BaOsGeO6 (No. 149) ([1-100], [11-20] shear strain component = +1.2%) was studied in MS-B86bl, where its strain energy per atom equals 0.373 meV atom⁻¹ and its shearing stress (τ) equals 0.638 GPa.
ZrPt2Se6 (No. 12) ((001)-plane biaxial strain: +2.4%, cell clamped out of plane) was studied in rev-vdW-DF2 (remark: doubtful: the gap is so narrow that the bands may be inverted), where its harmonic mean of the directional hole effective masses equals 0.619 m_e.
Within MVS, Co7Ni2Cu (P3m1) is found to have a net magnetic moment μ of 1.4 μB per atom.
TaW5Mo4 (P4/mmm) (-1.5% biaxial strain in the (001) plane) was studied in PBEsol, where its strain energy per atom equals 12.37 meV atom⁻¹ and its average in-plane stress (σxx + σyy)/2 (tensile > 0) equals -8.641 GPa.
filled β-cristobalite-type CsTaN2 was studied in PBEsol, where its median optical transition energy E_med equals 4.716 eV, its GH equals 32.34 GPa, its Young's modulus E in the Hill approximation equals 88.29 GPa, its elastic constant C11 equals 136.5 GPa and its elastic constant C12 equals 95.51 GPa.
Within PBEsol+SOC, Pd4Cu3Sn2 (No. 12) is found to have a near-Fermi-level density of states (DOS, window half-width ≈ 0.2 eV) of 0.281 states/eV per atom.
Within rVV10, C14H10Cl4FeO2S7 (No. 2) (at p = 4 GPa) (remark: doubtful: the cell isn't fully relaxed) is found to have a net magnetic moment μ of 0.1 μB per atom.
Within r2SCAN, LiAgIn2Se4 (No. 82) (-1% biaxial strain parallel to (100)) is found to have an atomic volume of 27 Å³/atom.
Mg2Pb2SSe3 (No. 156) was studied in MACE-MPA-0 (machine-learned potential), where its formation energy per atom equals -0.8 eV atom⁻¹.
BaMnZnF6 (P312) was studied in HSE06, where its net magnetic moment μ equals 0.6 μB per atom.
Within r2SCAN, MnS (I-4m2) is found to have a conduction-band effective mass of 1.64 m_e.
Y4Ag4Se3STe4 (No. 6) was studied in HSE06, where its atomic volume equals 27 Å³/atom.
Ir2Pb5 (C2/c) (on the lattice of Ir2In5) was studied in r2SCAN, where its average nearest-neighbor distance ⟨dNN⟩ equals 2.724 Å and its average distance from the Pb site to the atoms in its nearest-neighbour shell equals 3.062 Å.
CaCrS2 (No. 129) was studied in r2SCAN, where its near-Fermi-level density of states (DOS, window half-width ≈ 0.2 eV) equals 0.127 states/eV per atom, its spin polarization ratio near the Fermi energy equals 95.04 % and its maximum local spin moment equals 3.613 Bohr magnetons.
Cu6PbWSe8 (No. 216) was studied in HSE06, where its calculated band gap equals 0.4 eV.
Within r2SCAN, La2MnCuSi4 (Amm2) is found to have a net magnetic moment μ of 0.4 μB per atom.
U2SbN2 (No. 164) was studied in LDA, where its near-Fermi-level density of states (DOS, window half-width ≈ 0.2 eV) equals 2.039 states/eV per atom, its spin polarization ratio near the Fermi energy equals 28.17 % and its maximum local spin moment equals 0.498 Bohr magnetons.
Within r2SCAN, Pt3In (No. 139) (uniaxial strain ε = +0.8% along [110]) is found to have a near-Fermi-level density of states (DOS, window half-width ≈ 0.2 eV) of 0.833 states/eV per atom, an avg. Fermi velocity vF of 3.578 10⁵ m/s, a strain energy per atom of 0.437 meV atom⁻¹ and a uniaxial stress (+ tensile, − compressive) of 1.045 GPa.
PtPd3Co4 (I4/mmm) was studied in PET-OMat-S (machine-learned potential), where its bulk modulus B0 equals 154 GPa.
Zr4C2AsO (No. 166) was studied in PBEsol, where its formation energy per atom equals -1.4 eV atom⁻¹.
Zr2TiPtSe8 (No. 10) was studied in r2SCAN+D3(BJ) (remark: doubtful: the gap is so narrow that the bands may be crossed or inverted), where its calculated lowest direct band-gap energy E_dir equals 0.145 eV.
Within WC, IrRhSi2 (P21/m) (remark: doubtful: the average over energy may be far from the value at the Fermi level itself, and can even change the other way) is found to have a near-Fermi-level density of states (DOS, window half-width ≈ 0.2 eV) of 0.347 states/eV per atom.
Sc4SiSe2S (Pmmm) was studied in HSE06 (remark: doubtful: it includes the strain energy of another functional's geometry), where its energy relative to the ordered I4/mmm structure equals 18.31 meV atom⁻¹.
HfSnS3Se (No. 8) (uniaxial [010] strain of -2.4%, laterally clamped) was studied in HSE06+D3(BJ) (remark: doubtful), where its calculated band gap equals 0.4 eV.
Within PBEsol, Mg2Pt4AlGa3 (Fmm2) is found to have a formation energy per atom of -0.7 eV atom⁻¹.
Pb3MoO6 (No. 12) (-1% biaxial strain parallel to (001)) was studied in PET-MAD-S 1.6 (machine-learned potential), where its atomic volume equals 15 Å³/atom.
LiMg2AlSe4 (I-4) was studied in HSE06, where its formation energy per atom equals -1.3 eV atom⁻¹.
Within r2SCAN, ordered chalcopyrite zinc tin phosphide (-2% biaxial strain parallel to (001)) is found to have a median optical transition energy E_med of 4.399 eV, a strain energy per atom of 7.039 meV atom⁻¹ and an average in-plane stress (σxx + σyy)/2 (tensile > 0) of -2.510 GPa.
Zn4InPbSi2As8 (No. 38) (uniaxial [010] strain of +2%, laterally clamped) was studied in GAM, where its near-Fermi-level density of states (DOS, window half-width ≈ 0.4 eV) equals 0.378 states/eV per atom, its strain energy per atom equals 1.989 meV atom⁻¹ and its uniaxial stress (+ tensile, − compressive) equals 1.522 GPa.
Ba2SnSe2S2 (No. 11) was studied in SevenNet-l3i5 (machine-learned potential), where its lowest q = 0 optical phonon frequency ν_opt (minus sign if imaginary) equals -48.10 cm^-1.
ScTlTe3 (No. 36) (lattice fixed to that of ScInTe3) was studied in HSE06+D3(BJ), where its calculated lowest direct band-gap energy E_dir equals 0.581 eV.
MgCoIrSn (No. 216) (-1.5% biaxial strain parallel to (110)) was studied in vdW-DF-cx, where its near-Fermi-level density of states (DOS, window half-width ≈ 0.2 eV) equals 0.535 states/eV per atom, its avg. Fermi velocity vF equals 3.315 10⁵ m/s, its spin polarization ratio near the Fermi energy equals 20.94 % and its maximum local spin moment equals 0.187 Bohr magnetons.